Calculations on tetrakis(dimethylamido)titanium adsorbed on bare Ru(0001) (1.01 nm² cell, gas at 10 Pa) with transition-state theory on r²SCAN+rVV10 (remark: crowded by its periodic images) yield a log10 of the equilibrium fractional coverage by the intact molecule, ignoring reactions (250 °C) of 0.0.
With transition-state theory on HSE06-D3(BJ)//r²SCAN+rVV10, we obtain for FC6H4NH2 adsorbed on methylated amorphous SiO2 (a model of SiOCH), with 2.8 Si-CH3 and 1.4 OH per nm² (1.45 nm² cell, gas at 10 Pa) (remark: not checked against measurements; one patch of a glass that a learned potential made; the slab may have a lower form) a log10 of the equilibrium fractional coverage by the intact molecule, ignoring reactions (250 °C) of -4.4.